Calculated properties

| Crystal | System | Functional | Remark | Result |
|---|---|---|---|---|
| wet-etch step in which H3PO4 in water breaks the Si-N bond of the SiCN cluster model SiF3-NHSi(CH3)3 | 3 further explicit waters, etchant at 1 mol/L, associative path | PBE0-D3(BJ)/SMD//B3LYP-D4 | this method missed its lab check | Gibbs energy of the fourth intermediate relative to the separated reactants (adduct, 25 °C) -30.2 kJ/mol; Gibbs energy of the product complex relative to the separated reactants (25 °C) -61.5 kJ/mol |
| wet-etch step in which H3PO4 in water breaks the Zr-O bond of the ZrO2 cluster model Zr(OH)3-OZr(OH)3 | no further explicit waters, etchant at 1 mol/L, a path on which the metal first binds the new group | PBE0-D3(BJ)/SMD//B3LYP-D4 | this method missed its lab check; includes the metal's uptake of water; the metal may hold too few waters; forms with a further bridge, which can be much lower, were left out | Gibbs energy of the fourth intermediate relative to the separated reactants (with the bond whole and a new group other than water on the metal, 25 °C) -69.8 kJ/mol; Gibbs energy of the fifth transition state relative to the separated reactants (Zr-O breaks, 25 °C) -36.1 kJ/mol; Gibbs energy of the product complex relative to the separated reactants (25 °C) -45.0 kJ/mol |
| the aqueous cleavage of the Si-Ge bond of SiF3-Ge(GeH3)3 (a cluster model of SiGe) by OH⁻ | 3 further explicit waters, etchant at 1 mol/L, associative path | ωB97M-V/SMD//B3LYP-D4 | this method missed its lab check | Gibbs energy of the fourth intermediate relative to the separated reactants (with the bond broken and a new group on the center, 25 °C) -50.8 kJ/mol; Gibbs energy of the product complex relative to the separated reactants (25 °C) -150.6 kJ/mol |